Crystal & Space group & Case & Method & Remark & Result \\
\hline
(100)-oriented monoclinic ordered ZnSnAs0.5P1.5 surface & No. 5 & outermost layer a half layer of P, subsurface ZnSn, from the bulk band edges & r2SCAN & - & ionization potential 5.31 eV \\
Sr2Sn & Pnma & neutral Sn vacancy, Sn-rich & r2SCAN & - & formation energy before geometry optimization 3.35 eV; change in net magnetic moment 1.9 μ_B \\
Zn4P6ON12 & I-43m & interstitial H & DD-RSH-CAM & - & (+/-) thermodynamic transition level above the valence band edge 3.92 eV; (+/-) thermodynamic transition level below the conduction band edge 1.77 eV \\
cubic ordered AlSb0.125As0.875 & No. 216 & As-on-Al antisite, Wyckoff 16e, x = 0.13, y = 0.13, z = 0.13 & r²SCAN with HSE06 band edges & - & ZPL position for hole capture by a center of charge 0 0.88 eV; Franck–Condon shift for hole capture at charge 0 0.15 eV; average phonon energy for hole capture in charge state 0 33 meV; lower bound on the HR factor for hole capture at charge 0 4.6; classical energy barrier for hole capture by multiphonon emission at charge 0 0.87 eV; luminescence band maximum for radiative capture of a hole by the defect with charge 0 0.73 eV \\
chalcopyrite Ga0.5Al0.5N & - & interstitial H atom, growth conditions giving the lowest defect formation energy & r²SCAN with HSE06 band edges & - & formation energy at the VBM for charge state +1 -0.12 eV; formation energy at the VBM for charge state -1 5.76 eV \\
rhombohedral La3YO6 & No. 148 & Zr substituting for Y, Wyckoff site 3a, (x, y, z) = (0, 0, 0), atomic chemical potentials minimizing the defect formation energy & r²SCAN with HSE06 band edges & further charges may be stable & defect formation enthalpy with the Fermi energy at midgap -1.66 eV \\
In0.2Sc1.8Si2O7 & No. 12 & random substitutional alloy & r2SCAN & - & enthalpy of formation -3.35 eV/atom \\
(100)-oriented Heusler Cu2TiAl surface & - & outermost layer 2 Cu, subsurface TiAl & r2SCAN & - & WF 4.59 eV \\
(100)-oriented Dion–Jacobson layered perovskite CsBiNb2O7 surface & - & outermost layer a half layer of Cs, subsurface O & r2SCAN & - & surface formation energy 0.28 J m⁻² \\
(100)-oriented tetragonal MnSn4Te5 surface & No. 79 & outermost layer Te, subsurface Sn & r²SCAN+rVV10 & - & surface formation energy 0.43 J m⁻² \\
bixbyite Sc2O3 & - & migration of the C(O)–V(O) pair, charge state 0 & HSE06 & - & migration barrier for 3D diffusion 2.45 eV; max. ETS over solute jumps 2.35 eV \\
bixbyite In2O3 & No. 206 & N-Ga pair (N(O)–Ga(In)) & HSE06 & the host may rearrange around Ga_In–N_O(+4) & pair binding energy (Ga(In) (q = 0) + N(O) (q = +4) -> (Ga(In)–N(O)) (q = +4), energy cost of separating the pair) 0.55 eV \\
monoclinic ordered Hf0.5Zr0.5O2 & No. 7 & Ti-F pair (Ti(Hf)–F(O)), ordered alloy & HSE06 & - & spin magnetic moment in the +2 charge state 1 μ_B; spin magnetic moment in the +1 charge state 0 μ_B; spin magnetic moment in the 0 charge state 1 μ_B; spin magnetic moment in the -1 charge state 2 μ_B \\
InP & - & H migration by the interstitial mechanism, zinc-blende, charge +1 & CCSD(T) embedded in RPA+ & - & activation energy for 3D migration 1.01 eV \\
tetragonal Hf2Au & No. 139 & single Au ↔ Hf site swap, charge: 0 & r2SCAN & - & formation energy of a close antisite pair 2.91 eV \\
Ga0.5Mn0.5Pd2 & No. 62 & random substitutional alloy & r2SCAN & - & average magnitude of the local Mn spin moment (atomic spheres) 4.12 μ_B \\
monoclinic AgMnTe4 & No. 12 & - & r²SCAN+rVV10 & - & enthalpy of formation -0.18 eV/atom \\
3R delafossite YCuO2 & - & Dy substituting for Y, growth conditions giving the lowest defect formation energy & r²SCAN with HSE06 band edges & - & formation energy at the VBM for charge state 0 0.09 eV; formation energy at the VBM for charge state -1 3.65 eV; formation energy at the VBM for charge state -2 6.76 eV \\
(111)-oriented tetragonal AlZrSbO6 surface & No. 102 & outermost layer O, subsurface Sb, from the bulk band edges & r2SCAN & - & E_vac − E_CBM 3.82 eV \\
monoclinic In2Ti2O7 & No. 12 & interstitial H atom & r²SCAN with HSE06 band edges & - & unpaired-spin count for q = +1 0.00; unpaired-spin count for q = 0 1; unpaired-spin count for q = -1 0.00 \\
monoclinic HfO2 & No. 14 & Sr-C pair (Sr(Hf)–C(O)) & HSE06 & - & pair binding energy (Fermi energy at mid-gap, energy cost of separating the pair) 2.48 eV; pair binding energy (Fermi energy at the conduction band edge, energy cost of separating the pair) -1.73 eV \\
(010)-oriented α-Tb2Si2O7 surface & - & outermost layer O (out of 3 O), subsurface O, 2 O (out of 3 O) and Si, from the bulk band edges & HSE06 & 4f levels left out & E_vac − E_CBM 1.93 eV \\
delafossite AgInO2 & No. 166 & Sn substituting for In, assuming phase equilibrium with the bulk decomposition products & r²SCAN with HSE06 band edges & - & formation energy at the VBM for charge state +1 -0.86 eV; formation energy at the VBM for charge state 0 0.69 eV \\
(041)-oriented orthorhombic TaTe3 surface & No. 63 & outermost layer Te, subsurface Te, Ta and Te & r²SCAN+rVV10 & - & surface formation energy 0.35 J m⁻² \\